Calculated properties

Formula & Space group & System & Method & Result \\
\hline
Rb2SnO3 & Cmcm & - & hybrid DFT (HSE06) & calculated E$_g$ (direct) 4.01 eV \\
B1 Nd2 Pd4 Rh2 (112) & P4/mmm, No. 123 & - & DFT (r2SCAN) & surface energy γ 1.54 J m⁻² \\
C3 In2 N6 & R$\bar{3}$c, No. 167 & - & DD-RSH-CAM with spin-orbit coupling & calculated E$_{gap}$ 4.69 eV \\
12R-Ba$_4$ZrRu$_3$O$_{12}$ & - & - & DFT (r2SCAN) & bulk modulus B 132 GPa \\
Dy1 N1 O4 & Aem2, No. 39 & - & hybrid DFT (HSE06) & ρ$_{calc}$ 4.74 g/cc; formation energy with respect to competing phases 12 meV per atom \\
Cu2 Ge1 Hg1 Se2 Te2 & C2, No. 5 & - & Boltzmann equation in r²SCAN+rVV10 & off-diagonal share of the lattice thermal conductivity at 300 K from r2SCAN Boltzmann transport 4.78 %; average relative linewidth ⟨Γ/ω⟩ at 300 K from the r2SCAN phonon Boltzmann equation 3.03 % \\
BaSn2Bi & Cm & - & DFT (PBEsol) & ρ$_{calc}$ 7.78 g/cc; density of states at the Fermi level 0.48 per eV per atom \\
Ga1 La2 Pt1 & Amm2, No. 38 & spin-orbit: if heavy & Eliashberg theory (on r²SCAN's linear response, with PBEsol's spin-orbit correction) & ξ$_{clean}$ (r²SCAN, incl. spin-orbit coupling correction, if any) 40 nm; spread of the SC gap Δ(k) over the FS (r2SCAN, incl. any SOC correction) 43 %; λ⟨ω²⟩ 87.7 meV² \\
Ge1 Se1 Te1 (101) & P2$_1$/m, No. 11 & - & r²SCAN+rVV10 & surface energy γ 0.32 J m⁻² \\
S1 Si2 & Cmcm, No. 63 & - & r²SCAN+D4 & net magnetic moment μ 0.00 μB per atom \\
Ca2 Ni7 & R$\bar{3}$m, No. 166 & - & DFT (r2SCAN) & bulk modulus B 122 GPa \\
NdCu3Fe4O12 & Im-3 & - & r²SCAN+U with independent particles and r²SCAN+U's gap, at long wavelengths & zero-frequency birefringence at the independent-particle level 0.000; zero-frequency IPA refractive index n(0) 3.28 \\